First-principles data

Q: What does GGA-PBE give for anatase-type ZrO2 [I41/amd]?
A: The formation energy is -3.45 eV/atom.
Measurements on ZrO2 (phase not stated) find a formation enthalpy of -1100.6 kJ/mol, or -3.8023 eV/atom (298 K).

Q: What does r²SCAN give for InCu [P4/mmm] (initialized in the P4/mmm phase)?
A: The formation energy is 0.13 eV/atom.